DFT results

ligand exchange [Ti(OH)4(H2O)2] + C5H9NO4 → [Ti(C5H7NO4)(OH)2(H2O)] + 3 H2O in water, ligand, in any protonation state: L-glutamate; r2SCAN-D4/SMD//B3LYP-D4 with 12 explicit outer waters (remark: not checked against measurements, and ωB97M-V/SMD's mean absolute error on binding constants is 1.8 log units); log10 of the equilibrium constant at 25 °C 2.7
amorphous SiO2 with 4.1 OH per nm², reaction O-H* + MoO2Cl2 → O-MoO2Cl* + HCl at a full inhibitor layer of 2,2,6,6-tetramethyl-3,5-heptanedione (enol) (bound by Hthd + OH* → C11H19O2* + H2O; 1.4 per nm²), 1.45 nm² cell; ωB97M-V//r2SCAN+rVV10 (remark: not checked against measurements; one patch of a glass that a learned potential made; the reference layer relaxed to a lower form; the slab has a lower form); transition-state energy (relative to the separated reactants) 0.16 eV; activation barrier (from the adsorbed state) 0.90 eV; reaction energy (from the separated reactants to the adsorbed products) -0.22 eV; reaction energy (from the separated reactants to the separated products) 0.13 eV
CH3CH2CH2C(ads) → CH3CH2CHC(ads) + H(ads) on the Rh(111) surface; optB88-vdW//rev-vdW-DF2 (remark: the same calculation in rev-vdW-DF2 missed its lab check); activation barrier from the adsorbed reactant 0.80 eV
clean RuAl(110), reacted Cr(CO)6 (split into C5CrO5 (on Al and Ru) and CO (on Al and Ru)), coverage 1.00 per nm²; r2SCAN on r2SCAN+rVV10 geometries (remark: other products may be lower); work function with the adsorbate 5.72 eV
clean Cu(111), reaction Hf(MeCp)2Me(OMe) → Hf(MeCp)2(OMe)* + Me* (Hf(MeCp)2Me(OMe) = methoxo(methyl)bis(methylcyclopentadienyl)hafnium) at a full inhibitor layer of butylphosphonic acid (bound by BuPO3H2 → PC4H10O3* + ½ H2; 5.4 per nm²), 1.48 nm² cell; r2SCAN+rVV10 (remark: not checked against measurements; a surface atom is drawn up, over an unknown barrier; from a constrained structure, not a true saddle; the inhibitors move aside, over an unknown barrier; the top may be a constrained point on the way into the layer); transition-state energy (relative to the separated reactants) 2.78 eV; shift of the transition-state energy by the inhibitor (inhibited less uninhibited surface, each at its best site) 3.41 eV
Co_2 on 2D hexagonal BN (monolayer), lowest form found, unreacted with the surface; r2SCAN+rVV10 (remark: this method missed its lab check; the reference is hcp Co, though this method puts fcc lower); energy per atom relative to the bulk metal 3.29 eV
amorphous Si3N4 with 4.3 NH2 and 4.3 NH per nm², H2 adsorbed on a full inhibitor layer of acetylacetone (enol) (bound by Hacac + NH2* → C5H7O2* + NH3; 3.4 per nm²), 1.16 nm² cell; transition-state theory on rev-vdW-DF2//r2SCAN+rVV10 (remark: r2SCAN+rVV10 missed its lab check on layers' densities and losses; one patch of a glass that a learned potential made; the slab has a lower form); log10 of the rate constant of molecular desorption in s⁻¹ (150 °C) 12.9; log10 of the rate constant of molecular desorption in s⁻¹ (250 °C) 12.9; log10 of the rate constant of molecular desorption in s⁻¹ (350 °C) 12.9; log10 of the rate constant of molecular desorption in s⁻¹ (450 °C) 12.8
amorphous In-Zn oxide (In:Zn = 1:3), O atom (bonded to 2 In and 2 Zn at 1.98 to 2.20 Å), defect-free, quenched sample 2; r2SCAN with semicore states (remark: such values missed their lab check; a learned potential made the glass); quadrupole coupling C_Q of ¹⁷O 1.34 MHz
monoclinic HfO2, Mn_Hf center, net spin 4 μB at charge +1 and 3 μB at charge 0; HSE06 (remark: the spin is unsure; such values missed their lab check); effective phonon energy (charge +1, along the +1/0 configuration coordinate) 28 meV; relaxation energy (charge 0, from the geometry of charge +1) 1.19 eV; Huang Rhys factor (charge 0, from the geometry of charge +1) 32; effective phonon energy (charge 0, along the +1/0 configuration coordinate) 31 meV; emission width at 0 K (electron capture at charge +1) 0.54 eV
amorphous Al2O3 with 7.2 OH per nm², O atom (bonded to C, and to Al of the surface) of intact adsorbed benzaldehyde, coverage 0.90 per nm²; HSE06 ΔSCF on r2SCAN+rVV10 geometries (remark: its lab check passed, but had no case like this; one small patch, and a learned potential made the glass; the surface is metastable, as it has a lower form; less sure, as electrons probably drifted into a level that the hole pulls down); core-level O 1s binding energy (from the vacuum level of the adsorbate-free surface, calibrated to one measured line) 538.01 eV; core-level O 1s binding-energy shift (relative to the substrate's own line) 2.02 eV
gaseous AlMe3(OMe2)⁺, doublet, cation of: (dimethyl ether)trimethylaluminium; ωB97X-D3(BJ); zero-point energy 5.133 eV
rutile TiO2 with 1 Ti replaced by Be and 2 O by F in a supercell of 16 formula units, lowest arrangement found, stress-free, space group P1, the ideal rutile cell's axes a ≤ b; LDA (remark: the same calculation in r2SCAN+rVV10 missed its lab check; the rutile cell is partly reconstructed; the rutile cell can't hold a distortion that may lower it; undoped rutile TiO2 comes out much too soft); soft-mode frequency along a 81 cm-1; soft-mode frequency along b 95 cm-1; soft-mode frequency along c 98 cm-1; soft-mode share of the ionic permittivity along a 0.18; soft-mode share of the ionic permittivity along b 0.17; soft-mode share of the ionic permittivity along c 0.12